DFT results

Crystal & Symmetry & System & Theory & Remark & γ$_{surf}$ [J/m^2] \\
\hline
Mg3Ir2Cu & Cmmm & (100) surface, 4.3 Å film & DFT (PBEsol) & - & 1.34 \\
ScNb$_2$O$_6$(010) surface & P2$_1$/c & slab thickness = 9.5 Å & r2SCAN meta-GGA & - & 1.03 \\
SrZn(001) surface & Pnma & slab thickness = 12.4 Å & optB88-vdW & doubtful: it includes the strain energy of another functional's geometry & 0.60 \\
ordered Sr$_{0.2}$Ca$_{0.8}$O(010) surface & C2/m & slab thickness = 6.8 Å & r2SCAN+D3(BJ)-ATM & - & 1.66 \\
B2 ErZn & Pm-3m & (110) surface, 5.0 Å film & MACE-MPA-0 (machine-learned potential) & - & 1.04 \\
Ru$_2$Ir$_2$CuAl$_3$(11$\bar{2}$0) surface & R$\bar{3}$m & slab thickness = 4.2 Å & r2SCAN meta-GGA & - & 2.48 \\
Ti$_3$ZnN(10$\bar{1}$0) surface & P6$_3$/mmc & slab thickness = 19.6 Å & OFR2 & doubtful: it includes the strain energy of another functional's geometry & 2.10 \\
Zr2Pt2AlBi & I-42d & (110) surface, 11.2 Å film & PET-OMat-S+D3(BJ) (machine-learned potential) & - & 1.97 \\
AlNbC$_2$(10$\bar{1}$0) surface & R$\bar{3}$m & slab thickness = 9.0 Å & r2SCAN+SOC & - & 3.14 \\
Sr$_2$SiO$_4$ (distrontium silicate) & Fddd & (001) face, slab thickness = 6.4 Å & HSE06 hybrid DFT & - & 0.73 \\
Co$_2$Ni(101) surface & I4$_1$/amd & slab thickness = 10.3 Å & r2SCAN meta-GGA & - & 2.70 \\
PbB2Se4 & I422 & (100) surface, 3.7 Å film & HSE06 hybrid DFT & - & 0.26 \\